Simulation summary

* Ir7Pt (space group Fm-3m), neutral iridium on the platinum site (Ir_Pt), 32-atom cell: r2SCAN+SOC density of states N(E) averaged over approximately EF ± 0.4 eV 0.976 states/eV per atom
* TaTe3 (space group P2_1/m), neutral native tantalum interstitial (Ta_i), 32-atom cell: r2SCAN+D3(BJ) largest displacement of a host atom 0.211 Å
* ZrMo2Se4Te2, 2D sheet: LDA (remark: doubtful) work function φ 5.02 eV
* Mg2ZrAg2Ga2 (space group C2/m): PBEsol reflectance (589 nm) 51.55 %, refractive index at 193 nm 0.821, k (193 nm) 1.809
* Zr2Co2Sn (space group Cmmm), (110) surface, 3.7 Å film: LDA surface energy 2.07 J/m^2
* Rb4Cd4O2SeS3 (space group P1): PBEsol reciprocal of the direction-averaged inverse hole effective mass 0.673 m0, ΔE_mix vs. C2/m Rb2Cd2OSe2 and C2/m Rb2Cd2OS2 1.638 meV atom⁻¹
* Ti4Mo3, (10-11) film, about 11 Å thick ({433} on the underlying cubic axes), with Nb for the outermost Ti: HSEsol calculated band gap 0.00 eV
* BaCuSi (space group P4/nmm), (100) surface, 8.3 Å film: r2SCAN surface energy 0.73 J/m^2
* Pd2TeSeO6 (space group Cm): optB88-vdW calculated band gap 0.93 eV
* PbCdZn2Se4 (space group I-4), (100) surface, 15.3 Å film: PBEsol surface energy 0.31 J/m^2
* Ga6P2As3Sb (space group Pmm2), neutral antimony on the phosphorus site (Sb_P), 24-atom cell, from the pure elements: PBEsol formation enthalpy 0.84 eV
* Sr2IrPtSn4 (space group Amm2): BEEF-vdW formation energy from the elements -0.61 eV per atom
* Ba2Pt3ZnSi4 (space group P-4m2), neutral zinc on the platinum site (Zn_Pt) (5-fold site), 30-atom cell, from the pure elements: GAM (remark: doubtful: it includes the strain energy of another functional's geometry) formation enthalpy 1.79 eV
* CaWO4 (space group C2/c), antimony at the tungsten position (Sb_W), 1 in 4: rSCAN total spin magnetic moment of the cell 1 μ_B, largest on-site spin moment 0.207 μ_B
* Ca2LaIr (space group Pnma), (100) surface, 11.3 Å film: HSEsol density of states N(E) averaged over approximately EF ± 0.2 eV 0.802 states/eV per atom
* La2AgAl7 (space group P-4m2), neutral Al vacancy (site 3 of 5), 40-atom cell, from the pure elements: r2SCAN+D3(BJ)-ATM+SOC formation enthalpy 0.90 eV
* Ba3NiSb2O9 (space group P-3m1), tin at the antimony position (Sn_Sb), 1 in 4: r2SCAN+rVV10 (remark: doubtful: the moment doesn't fit the electron count, so bands are partly filled on this k-mesh) total spin magnetic moment of the cell 3.136 μ_B, largest on-site spin moment 1.727 μ_B
* Hf3Ti4CN6 (space group R3m): r2SCAN unit-cell edge length a 3.113 Å, unit cell dimension c 52.84 Å
* In2Ga2N3As (space group Cm), (010) surface, 6.8 Å film: PBEsol surface energy 0.62 J/m^2
* CaAuBi (space group F-43m): SOGGA density of states N(E) averaged over approximately EF ± 0.4 eV 0.141 states/eV per atom
* PdZn3 (space group I4/mmm), neutral zinc on the palladium site (Zn_Pd), 36-atom cell: r2SCAN+D3(BJ) density of states N(E) averaged over approximately EF ± 0.4 eV 0.191 states/eV per atom
* Sc2Ge2Te5 (space group Cm), (010) surface, 8.8 Å film: HSE06 calculated band gap 1.57 eV
* Ba4SnP (space group P4/mmm), (101) surface, 18.2 Å film: r2SCAN+SOC work function φ 1.69 eV
* CuAuSn8 (space group C222): PBEsol volume per atom 24.1 Å³/atom
* V4CrW (space group P2/m): optB88-vdW density of states N(E) averaged over approximately EF ± 0.4 eV 1.234 states/eV per atom
* InGa7TeSe7 (space group P3m1), neutral gallium-site vacancy (V_Ga) (site 2 of 7), 48-atom cell: rVV10 average outward relaxation of the first-neighbor shell around the defect -0.403 Å, largest displacement of a host atom 0.574 Å
* Hf5NbIn2 (space group C2/m), magnesium at the indium position (Mg_In), 1 in 8: BEEF-vdW density of states N(E) averaged over approximately EF ± 0.4 eV 0.940 states/eV per atom
* Y2Ir3PdGa4 (space group P-4m2): r2SCAN unit-cell edge length a 4.145 Å, unit cell dimension c 10.44 Å
* RuRhZnSn (space group F-43m), (110) surface, 6.5 Å film: HSE06 work function φ 4.59 eV
* ordered Hg0.4Zn0.6Se (space group Cm), chlorine at the selenium position (Cl_Se) (site 2 of 5), 1 in 15: SCAN+rVV10 calculated largest gap near EF 0.352 eV, calculated highest occupied to lowest unoccupied eigenvalue gap 0.000 eV
* Ca4Mg (space group P-42_1c), (001) surface, 15.4 Å film: LDA work function φ 2.92 eV
* Sr2ZrGeO6 (space group Fm-3m), bismuth at the germanium position (Bi_Ge), 1 in 4: LDA (remark: doubtful: the cell's symmetry or starting geometry may have kept it from a lower structure) total spin magnetic moment of the cell 0.383 μ_B, largest on-site spin moment 0.103 μ_B